{"formula": "chromium vanadium oxide CrVO4", "sg": "P-421m, No. 113", "case": "-1.2% equibiaxial strain in (100)", "xc": "DFT (PBE)", "D(E) averaged from about 0.4 eV below to about 0.4 eV above EF [states/eV per atom]": 0.376, "spin polarisation near the Fermi level [%]": 73.48, "largest local magnetic moment (spin contribution) [Bohr magnetons]": 2.301, "energy difference ΔE with respect to the unstrained lattice [meV atom⁻¹]": 2.399, "mean in-plane normal stress in the tension-positive convention [GPa]": -3.214, "experimental value": "unstrained CrVO4 (Cmcm): ordered moment = 2.1 μB (for Cr, 4.2 K)"}